DFT results

1. WNbS$_2$TeSe (Pm): r2SCAN+rVV10 formation energy -0.81 eV per atom
2. Ti$_2$PtNiGe$_2$ (R3m): TPSS formation energy -0.72 eV per atom
3. W$_5$MoN$_6$ (P$\bar{6}$2m): PET-OMat-S (machine-learned potential) formation energy -0.24 eV per atom
4. Ni3CuSi2 (P6/mmm): HSE06 (remark: doubtful: it includes the strain energy of another functional's geometry) formation energy -0.24 eV per atom